Simulation summary

At the r2SCAN+rVV10 level, the etch step CH2F2(g) → CH2F (on 1 Mg and 1 O) + F (on 1 Mg) (CH2F2 breaking its C-F bond) on adsorbate-free MgO(100) (in-plane cell area of 1.41 nm²) (remark: not checked against measurements) shows a forward barrier from the adsorbed state of 2.29 eV, a barrier height relative to the separated reactants of 1.85 eV, a backward barrier of 2.51 eV and an effective activation energy Ea,eff (greatest rise from any state to any later state) of 2.29 eV.
At the DFT-r2SCAN level, an O atom (bonded to 1 In and 2 Ga; 2.88 Å from the defect) at an O vacancy (charge +2; the missing O was bonded to 3 In and 1 Ga; nearest metals Ga at 2.2 Å, In at 2.2 Å, In at 2.3 Å, In at 2.6 Å and Ga at 3.4 Å) in amorphous InGaZnO4 (remark: not checked against measurements; a learned potential made the glass; without the cell's charged background, about 0.2 eV higher per unit of positive charge; with the core hole its sign may differ) shows an initial-state O 1s core-level binding energy shift relative to the O average in the defect-free film of 0.73 eV and an O 1s binding energy shift without final-state effects, relative to the same atom in the absence of the defect of 0.43 eV.
According to PBEsol + Boltzmann transport with a constant relaxation time, IrSrGe3 in I4mm, No. 107 (geometry optimized at the r²SCAN level) (remark: the same calculation in r2SCAN missed its lab check on Hall coefficients for a constant mean free path; the mean Hall coefficient's sign depends on the scattering that is assumed) has an ordinary Hall coefficient R0 at 295 K in a weak field parallel to a (negative for electron-like carriers) of 1.99 ×10⁻¹⁰ m³/C, a normal Hall coefficient at 295 K in a weak magnetic field parallel to c (negative for n-type conduction) of 4.43 ×10⁻¹⁰ m³/C and an orientation-averaged normal Hall coefficient at 295 K (low field, negative for n-type conduction) of 2.81 ×10⁻¹⁰ m³/C.
According to rev-vdW-DF2, the band of the bend of SiH bonded to two Ge and Si (2 modes per cell) at the reacting site after the step GeH4(g) → GeH3* + H* (at the two atoms of one dimer (bare Si and bare Si)) on clean Si0.5Ge0.5(001)-2×1 (simulation cell of 2.5 nm²) (remark: the product may have lower forms) has an intensity-weighted band centre (harmonic) of 579 cm-1.
At the HISS level, a carbon dangling bond back-bonded to three silicon atoms near the interface of SiO2 with the (11-20) face of 4H-SiC (0.8 Å into the 4H-SiC from interface 1, total charge 0, reaction: C• + H2 → C-H + H) (remark: one path at one site in one model; the same calculation in HSE06 missed its lab check) shows an initial-state energy, EIS, with the lone neutral dangling bond and H2 in the gas phase as the energy zero of 0.21 eV, an ETS − E(DB⁰) − E(H2, gas) of 0.65 eV, a final-state energy, EFS, with the bare neutral dangling bond and H2 in the gas phase as the energy zero of 0.08 eV and an energy of the separated products relative to the separated reactants of 0.03 eV.
At the B2GP-PLYP-D3(BJ)//ωB97X-D3(BJ) level, the gas-phase dissociative ionization e⁻ + GaCpMe → GaCp + CH3⁺ + 2 e⁻ (remark: not checked against measurements) shows a thermochemical threshold at 0 K of 10.00 eV.
At the ωB97M-V//PBE0-D3(BJ) level, the gas-phase reaction InH2(NMe2) → InH2 + NMe2 (remark: not checked against measurements) shows a BDE at 298 K of 266.3 kJ/mol, a Gibbs energy change on reaction at 298 K and 1 bar of 214 kJ/mol, a Gibbs energy change on reaction at 500 K and 1 bar of 180 kJ/mol and a Gibbs energy change on reaction at 700 K and 1 bar of 146 kJ/mol.
At the CCSD(T)//PBE0-D3(BJ) level, the gas-phase reaction MoCl3(OiPr)2 → MoCl3(OiPr) + OiPr (remark: not checked against measurements) shows a BDE at 298 K of 283.8 kJ/mol.
At the ωB97M-V//r2SCAN+rVV10 level, the reaction O-[C2H6ClSi]* + Hf(NMe2)4 → O-Hf(NMe2)3* + [C2H6ClSi]NMe2 (Hf(NMe2)4 = tetrakis(dimethylamido)hafnium) at a full inhibitor layer of dichlorodimethylsilane (bound by SiMe2Cl2 + H* → SiC2H6Cl* + HCl; 2.8 per nm²), less one molecule per cell, on a-SiO2 (4.1 OH/nm²) (supercell area of 1.45 nm²) (remark: not checked against measurements; from a constrained structure, not a true saddle; one patch of a glass that a learned potential made; the slab has a lower form; the true top may be higher) shows a TS energy relative to separated reactants of -0.26 eV and an activation energy Ea referenced to the adsorbed state of 0.64 eV.
At the rev-vdW-DF2 level, MoF6 adsorbed on bare CoSi2(111), ending in a Si-Co-Si trilayer (coverage 0.91 per nm², intact) (remark: partly dissociated, with a bond stretched by over 18%; distant slab atoms move, so it may depend on the cell's size; at best metastable, as a reacted form is lower in r2SCAN+rVV10) shows a closest bonding distance of adsorbate F to surface Si of 1.72 Å.
At the rev-vdW-DF2 level, solid Co(C13H15)2 (C13H15 has SMILES CC(C)(C)[c-]1ccc2ccccc21) (P21/c molecular crystal with 2 formula units in the primitive unit cell) shows a Co-C bond length (avg.) of 2.112 Å, a shortest intermolecular d(C···H) of 2.68 Å, a shortest intermolecular d(H···H) of 2.18 Å and a shortest intermolecular d(C···C) of 3.59 Å.
At the RPBE-D3//r2SCAN+rVV10 level, EtSH adsorbed on bare monoclinic WO3(001) (coverage 0.92 per nm², intact) (remark: not checked against measurements) shows an adsorption energy, defined as E(adsorbate/surface) − E(surface) − E(free adsorbate) of -0.93 eV.
According to ωB97M-V//ωB97X-D3(BJ), the fragmentation pathway [SOBr2]⁺ → SOBr + [Br]⁺ (gas phase) (remark: not checked against measurements) has an energy of dissociation at 0 K of 2.98 eV.
At the ωB97X-D3(BJ) level, the gas-phase oxidative addition Ir(hfac)(CO) + NH3 → IrH(hfac)(NH2)(CO) (hfac: hexafluoroacetylacetonate) (remark: a species has a lower, rearranged form) shows a r(N···H) in the product (cleaved bond) of 2.98 Å, a product Mayer bond order for the broken nitrogen–hydrogen bond of 0.06, a distance between the newly bonded Ir and N atoms in the product of 1.92 Å, a Mayer bond index for the Ir-N bond formed in the product of 1.13, a distance between the newly bonded Ir and H atoms in the product of 1.55 Å and a Mayer bond index for the Ir-H bond formed in the product of 0.94.
According to RPBE ΔSCF on r2SCAN+rVV10 geometries, a C atom (in C4H10Al; bonded to 3 H and C; 3.9 Å above the adsorbate-free surface's top heavy atom) of reacted AlEt3 (split into C4H10Al (on Mo) and C2H5 (on Mo)) on bare Mo(110) surface (surface coverage 0.89 nm⁻²) (remark: not checked against measurements; other products may be lower) has a core-level C 1s binding-energy shift (relative to C bonded to 3 H and C in gaseous AlEt3, after adding the adsorbate-free surface's work function) of -1.34 eV.
At the DD-r2SCAN level, Ge incorporated on the La sublattice neighboring an O vacancy in A-La2O3 (lowest formation energy configuration for each q) (remark: not checked against measurements) shows a min eig(Pij), elastic dipole tensor, q = +3, EF − E_VBM = 0 (positive for expansion) of -10.1 eV, a middle principal elastic dipole moment at charge +3, Fermi level at VBM (sign convention: positive expands the crystal) of -4.7 eV and a largest principal value of the elastic dipole tensor in charge state +3 with the Fermi level at the VBM (positive for lattice expansion) of 8.8 eV.
According to r2SCAN+rVV10, O-deficient orthorhombic Pca2_1 ZrO2 with uncompensated vacancies on 3.12% of the O sites ((111) epilayer, biaxial strain ε∥ = +2%, cell contents Zr32O62) has an average volume per cation of 34.54 Å3, a mean polar displacement of the anions from their fluorite sites of 0.282 Å and a σ∥ (mean in-plane stress, tensile positive) of 6.1 GPa.
According to HSE06 + Boltzmann transport with a constant mean free path, Pt5Al3 in Pbam (r2SCAN structure, axes c < a < b) (remark: not checked against measurements) has a three-axis-averaged transverse orbital Δρ/ρ(0) at Bℓ = 100 T nm (ℓ the mean free path) of 1.4 %, a three-axis-averaged transverse orbital Δρ/ρ(0) at Bℓ = 1000 T nm (ℓ the mean free path) of 38 %, a longitudinal orbital magnetoresistance Δρ/ρ at Bℓ = 100 T nm, averaged over three axes of 0.47 % and a longitudinal orbital magnetoresistance Δρ/ρ at Bℓ = 1000 T nm, averaged over three axes of 9.2 %.
At the r2SCAN+rVV10 level, the band of the symmetric C-H stretch of CH3 bonded to C (one mode per cell) at the reacting site after the step OH* + EtSH → SEt* + H2O on HfO2(-111) (monoclinic, hydroxylated, terminal OH 2.3/nm², bridging OH 2.3/nm²) (simulation cell of 1.3 nm²) (remark: such values missed their lab check in r2SCAN+rVV10; the product may have lower forms) shows a wave number (harmonic) of 3008 cm-1, a fundamental frequency in the Morse oscillator model of 2879 cm-1 and a harmonic wavenumber after deuteration (H → D) of 2160 cm-1.
According to DFT-r2SCAN, amorphous MgAl2O4 with one added Na atom (EF at midgap) (remark: not checked against measurements; a learned potential made the glass) has a lowest-energy charge state of 1 e.
At the r2SCAN-D4/SMD//B3LYP-D4 level, F⁻ attack on a SiH2F-GeH3 cluster representing SiGe with Si–Ge bond rupture in aqueous medium (associative pathway, 3 additional explicit waters, etchant concentration 1 mol/L) (remark: this method missed its lab check; in ωB97M-V/SMD it lies below a neighboring minimum, so is no barrier from that side) shows a relative free energy of TS2 at 25 °C (Si-O bond formation, separated reactants taken as zero) of 38.2 kJ/mol.
According to optB88-vdW//rev-vdW-DF2, the reaction Rh(acac)3(g) + 3 AlH3(N(CH3)3)(g) → Rh(s) + 3 AlH2(acac)(g) + 3 N(CH3)3(g) + 3/2 H2(g) (acac: acetylacetonate) (remark: this method missed its lab check, putting depositions too far uphill) has a reaction energy (electronic) of -3.78 eV, a Gibbs free energy change at 200 °C for gaseous reactants and products each at 1 bar of -6.58 eV, a Gibbs free energy change at 300 °C for gaseous reactants and products each at 1 bar of -7.10 eV and a Gibbs free energy change at 400 °C for gaseous reactants and products each at 1 bar of -7.62 eV.
According to DFT-r2SCAN, C on N's site next to O on N's site in beta-Si3N4 in P63/m (in its lowest form at each charge) (remark: not checked against measurements) has a lowest eigenvalue of the elastic dipole tensor in charge state 0 (positive for lattice expansion) of -1.7 eV, an intermediate principal elastic dipole component, charge 0 (sign convention: positive = expansive) of 5.6 eV and a maximum eigenvalue of the elastic dipole tensor Pij for q = 0 (positive = expansive) of 6.4 eV.
According to RPBE//r2SCAN+rVV10, the etch step PF3(g) → F (on 1 Ti) + PF2 (on 1 O and 1 Ti) (PF3 breaking its P-F bond) on bare (110) surface of rutile TiO2 (cell area 1.15 nm²) (remark: not checked against measurements; sensitive to the slab's thickness) has an activation energy Ea, referenced to the adsorbed state of 0.90 eV, a TS energy relative to separated reactants of 1.18 eV, a barrier height for the reverse reaction of 1.72 eV and a max_(i<j) (Ej − Ei) along the reaction path of 1.18 eV.